gamma-Si3N4 (Fd-3m), -1% biaxial strain in the (001) plane | PBE | ε(0): 13; vs measured: unstrained Si3N4 (amorphous): static permittivity = 7 (low-frequency)
Pt5SiTl (P4/mmm, #123) | PBEsol | lattice parameter a: 3.959 Å | lattice parameter c: 7.151 Å | ρ: 17.90 g/cm3 | average nearest-neighbor distance: 2.546 Å | shortest center-to-vertex distance in the Si coordination polyhedron: 2.444 Å | distance from Si to its farthest first-shell neighbor: 2.444 Å
Bi2CdMg2 (P-3m1, #164) | SevenNet-l3i5 (machine-learned potential) | stiffness matrix element C11: 28.36 GPa | stiffness matrix element C12: 41.45 GPa | stiffness matrix element C13: 29.90 GPa | stiffness matrix element C33: 55.06 GPa | stiffness matrix element C44: -8.50 GPa
half-Heusler FeSbTi | AM05 | net magnetization: 0.3 μ_B/atom